Computed values

gaseous ZrCl3(O2CH), name: trichloro(formato)zirconium / binary-encounter-Bethe (BEB) theory on Hartree-Fock orbitals with an ωB97M-V threshold (remark: not checked against measurements; Hartree-Fock's electronic state may differ from DFT's) / total electron ionization cross section at 100 eV: 15.9 Å² / total electron ionization cross section at 200 eV: 12.9 Å² / total electron ionization cross section at 500 eV: 7.74 Å² / total electron ionization cross section at 1000 eV: 4.73 Å²
gaseous NFCl2, name: dichlorofluoroamine / binary-encounter-Bethe (BEB) theory on Hartree-Fock orbitals with an ωB97M-V threshold (remark: not checked against measurements) / total electron ionization cross section at 100 eV: 8.18 Å² / total electron ionization cross section at 200 eV: 6.79 Å² / total electron ionization cross section at 500 eV: 4.12 Å² / total electron ionization cross section at 1000 eV: 2.53 Å²
gaseous SO2F, name: fluorodioxosulfur / binary-encounter-Bethe (BEB) theory on Hartree-Fock orbitals with an ωB97M-V threshold (remark: not checked against measurements) / total electron ionization cross section at 100 eV: 5.57 Å² / total electron ionization cross section at 200 eV: 5.02 Å² / total electron ionization cross section at 500 eV: 3.26 Å² / total electron ionization cross section at 1000 eV: 2.05 Å²
gaseous CH2Br2, name: dibromomethane / binary-encounter-Bethe (BEB) theory on Hartree-Fock orbitals with an ωB97M-V threshold (remark: not checked against measurements) / total electron ionization cross section at 100 eV: 9.84 Å² / total electron ionization cross section at 200 eV: 7.45 Å² / total electron ionization cross section at 500 eV: 4.21 Å² / total electron ionization cross section at 1000 eV: 2.51 Å²
gaseous InCl3(NMe3), name: trichloro(trimethylamine)indium / binary-encounter-Bethe (BEB) theory on Hartree-Fock orbitals with an ωB97M-V threshold (remark: not checked against measurements) / total electron ionization cross section at 100 eV: 22.1 Å² / total electron ionization cross section at 200 eV: 17.7 Å² / total electron ionization cross section at 500 eV: 10.5 Å² / total electron ionization cross section at 1000 eV: 6.39 Å²
gaseous RuH2F2, name: difluorodihydridoruthenium / binary-encounter-Bethe (BEB) theory on Hartree-Fock orbitals with an ωB97M-V threshold (remark: not checked against measurements; Hartree-Fock's electronic state may differ from DFT's) / total electron ionization cross section at 100 eV: 6.90 Å² / total electron ionization cross section at 200 eV: 6.16 Å² / total electron ionization cross section at 500 eV: 4.00 Å² / total electron ionization cross section at 1000 eV: 2.53 Å²
gaseous SiF3(OiPr), name: trifluoro(isopropoxy)silane / binary-encounter-Bethe (BEB) theory on Hartree-Fock orbitals with an ωB97M-V threshold (remark: not checked against measurements) / total electron ionization cross section at 100 eV: 13.2 Å² / total electron ionization cross section at 200 eV: 11.4 Å² / total electron ionization cross section at 500 eV: 7.19 Å² / total electron ionization cross section at 1000 eV: 4.49 Å²
gaseous AlCl2(OEt), name: dichloro(ethoxo)aluminium / binary-encounter-Bethe (BEB) theory on Hartree-Fock orbitals with an ωB97M-V threshold (remark: not checked against measurements) / total electron ionization cross section at 100 eV: 14.8 Å² / total electron ionization cross section at 200 eV: 11.7 Å² / total electron ionization cross section at 500 eV: 6.85 Å² / total electron ionization cross section at 1000 eV: 4.14 Å²